First-principles data

Within r2SCAN+rVV10, a free-standing (011) film of 8 cation layers cut from polar orthorhombic (Pca21) ZrO2 (polar axis c, with 1 × (O²⁻ added on the positive face and O²⁻ taken off on the negative face) per 38 Å² cell) (remark: not checked against measurements; it may have no barrier to the lower form; only metastable; the k-mesh can miss a band edge) is found to have an ionization energy (IE) of the surface toward which the polarization points of 6.94 eV, an ionisation potential at the negatively polarised face of 5.51 eV, an E_vac − E_CBM at the positive polar face of 3.29 eV, an electron affinity (EA) on the face with negative polarisation charge of 1.85 eV and a calculated VBM–CBM gap (counting any surface states) of 3.65 eV.
a substrate-free Hf0.5Zr0.5O2 film with a thickness of 8 cation layers, cut parallel to the (111) plane of the polar Pca21 crystal (P ∥ c, alternating Hf/Zr planes, 4 H2O(ads) per face and 1 H⁺ moved (P+ face → P− face) per 45 Å²) was studied in one-shot HSE06 on r2SCAN+rVV10 orbitals and geometries (remark: this method missed its lab check; some molecules are loosely bound and turn easily; sensitive to the arrangement of H; the k-mesh can miss a band edge), where its bulk-referenced IP on the positive side of the polarization equals 7.12 eV and its ionisation energy from the bulk band edge (polarisation's negative face) equals 5.86 eV.
a t-HfO2 (001) slab in vacuum (P42/nmc, 6 cation layers) (orientation given in the axes of a 3.6 × 3.6 × 5.2 Å cell, both faces clean) was studied in HSE06 on r2SCAN+rVV10 geometries (remark: not checked against measurements; the k-mesh can miss a band edge), where its two-surface average ionization energy (IE) equals 8.41 eV, its average electron affinity (EA) of the top and bottom surfaces equals 3.04 eV and its calculated VBM–CBM gap (counting any surface states) equals 5.38 eV.
Within r2SCAN+rVV10, an unsupported (100) thin film of I41/amd anatase TiO2 with a thickness of 8 metal-atom layers (2×1 in-plane cell, uptake of 2 NH3 per face per 72 Å²) (remark: not checked against measurements; sensitive to the arrangement of H; the k-mesh can miss a band edge) is found to have a two-surface average ionization energy (IE) of 6.21 eV, an average electron affinity (EA) of the top and bottom surfaces of 3.36 eV and a calculated VBM–CBM gap (counting any surface states) of 2.86 eV.